* GaBr3 adsorbed on α-cristobalite SiO2(101) with 4.9 × 10¹⁴ single silanols per cm², molecular adsorption, coverage 0.61 nm⁻²: RPBE-D3//r2SCAN+rVV10 (remark: the same calculation in r2SCAN+rVV10 missed its lab check; counts from the monomer, though the vapour can be largely dimers) binding energy to the surface (negative if bound) -0.93 eV